First-principles data

Mg3S2Se (space group P-3m1), P atom occupying a Se lattice site, 1 in 4 by r2SCAN (remark: doubtful: it includes the strain energy of another functional's geometry) → energy of substitution 2.59 eV
AlTa(0 1 0) slab (space group Cmmm), 6.3 Å film by PBE → surface formation energy 2.01 J m⁻²
η2-AlCu (space group C2/m), In substituting for Al (next to 6 Al and 6 Cu), 1 in 15 by PBEsol → energy of substitution 0.94 eV
ZrHf2Se6 (space group P-3m1), P atom occupying a Se lattice site (site 1 of 3), 1 in 24 by LDA (remark: doubtful) → net μ_spin per cell 0.330 μB, maximum spin magnetic moment on a single atom 0.024 μB
MgSiP2(0 1 0) slab (space group Pna21), 12.1 Å film by LDA (remark: doubtful: it includes the strain energy of another functional's geometry) → surface formation energy 0.87 J m⁻²
corundum-type In2O3(0001) slab (space group R-3c), 9.7 Å film by HSE06@PBE → E_vac − E_CBM 4.90 eV [experimental value: In2O3 (Ia-3): electron affinity = 4.45 eV]
AlGa2P3(11-20) slab (space group P3m1), 5.8 Å film by LDA → ionization energy 5.68 eV
ordered Ge0.5SiSn0.5C (space group P3m1), Ga atom occupying a Ge lattice site, 1 in 9 by PBE → a-axis length 3.519 Å, lattice parameter c 8.840 Å, ⟨d⟩ from the doped site to its 3 NNs 2.304 Å, ΔV_atom/V_atom -0.033 %